Task: estimate the DFT-r2SCAN result for LuVO$_{3}$ perovskite.
Answer: theoretical density 8.32 g/cc, energy above the convex hull of competing phases -16 meV/atom and cohesive energy per atom 6.74 eV per atom

Q: What does r2SCAN+U+rVV10 give for monoclinic LiCuO$_{2}$ in P2$_{1}$/m, no. 11?
A: The theoretical density is 4.54 g/cc and the energy above the convex hull of competing phases is 40 meV/atom.